When Y2AuIr (Fm-3m) is calculated with DFT-PBEsol, the theoretical bandgap is 0.0 eV.
We ran HSE06+D3(BJ) on HfZrTaSe₆ (Cm) (keeping the HfZrTaS₆ lattice) and found that its theoretical bandgap is 0.0 eV.
When Mg2Zn3S4Te (R3m) is calculated with TASK, the theoretical bandgap is 1.7 eV.
In experiments on ZrSi2 (Cmcm), the band gap is 0 eV (metallic, no gap). When zirconium disilicide (ZrSi₂) (P6₂22) is calculated with DFT-HSE06, the theoretical bandgap is 0.0 eV.
We ran LDA (VWN) on HfTiPt₉In (I4/mmm) (under 4 GPa pressure) and found that its theoretical bandgap is 0.0 eV.
We ran DFT-PBEsol on ordered Hf₀.₂₅Ti₀.₇₅O₂ (Immm) (+1.6% uniaxial deformation along [100], cell otherwise fixed) and found that its theoretical bandgap is 2.0 eV.
We ran SG4 on Ca₂LaPt₂PdGa₃ (Amm2) (under 6 GPa pressure) and found that its theoretical bandgap is 0.0 eV.
When In₂GaAl₂P₅ (I4̄m2) is calculated with GW (G0W0@r2SCAN), the theoretical bandgap is 2.3 eV.